| Formula | System | Functional | Remark | Energy released on binding a free S atom, with the defect in charge state -1 both before and after [eV] | Binding energy E_b with respect to a free S atom (E_F at Si mid-gap, E_b > 0 if bound) [eV] | Sulfur binding energy referenced to the free atom for a Fermi level at the silicon conduction band edge (positive when bound) [eV] |
|---|---|---|---|---|---|---|
| near-interface Si dangling bond (back-bonds: 2 Si, 1 O) + S, HfO2/SiO2/Si(001) | d = 0.6 Å into Si, interface 1: upper Si(001)/SiO2 | DFT-r2SCAN | one site in one model; the site was built around H, so may be tight; a lower structure may be missing; not checked against measurements | 4.57 | 3.88 | 4.26 |